First-principles data

BaSrNiCu (space group R3m) by r2SCAN+rVV10 -> Ba 5p orbital occupancy per atom 6.0, EF-referenced center of mass of the occupied Ba 5p partial DOS -14.04 eV, Ni 3d orbital occupancy per atom 9.1, EF-referenced center of mass of the occupied Ni 3d partial DOS -1.34 eV, Cu 3d orbital occupancy per atom 9.8, EF-referenced center of mass of the occupied Cu 3d partial DOS -3.10 eV
Cu(BF4)2 (space group C2/m) by r2SCAN+U+rVV10 -> mean net atomic charge of Cu from Bader analysis 1.51 e, mean net atomic charge of B from Bader analysis 2.52 e, mean net atomic charge of F from Bader analysis -0.82 e
La3ONS2 (space group C2/m) by r2SCAN -> electron effective mass m* 1.10 m0
TlSrCrCl6 (space group P-31c) by r2SCAN+U+rVV10 -> net magnetization 0.00 Bohr magnetons per atom
potassium bismuth plutonium oxide (K3BiPu2O9) (space group C2) by r2SCAN+U -> volume 16.3 Å^3/atom
intermetallic Ho2Cu2In (space group P4/mbm) by r2SCAN (remark: metallic, and in good metals electrons carry most of the heat) -> bulk-to-shear modulus ratio 2.29, longitudinal sound velocity 3.72 km/s, vt 1.95 km/s, average elastic wave velocity vm 2.18 km/s, Debye temperature θD 238 K, glass limit of κ_lat 0.57 W m⁻¹ K⁻¹
barium gold silicide (BaAuSi3) (space group I4mm) by r2SCAN -> DOS at EF with SOC 0.23 per eV per atom
lithium neptunium tin selenide (Li2NpSnSe4) (space group P2/m), neptunium-237 Mössbauer spectra by r2SCAN -> δ(Np) relative to NpAl2 3 mm/s